{"formula": "SrAg2BiF8", "sg": "P-1", "xc": "SevenNet-l3i5 (machine-learned potential)", "shear modulus (VRH average) [GPa]": 17.71, "Hill-averaged Young's modulus [GPa]": 47.31, "ν (Hill average)": 0.336, "vL (polycrystal) [km/s]": 3.513, "polycrystalline transverse sound velocity [km/s]": 1.746, "Debye temperature (elastic) [K]": 232.3}